compound, symmetry, method, result
Sr₂SeSO₆, Pm, SevenNet-l3i5 (machine-learned potential), bulk modulus 44 GPa
SrNi₃As, P4/nmm, DFT (PBE), cell volume per atom 16.6 Å3/atom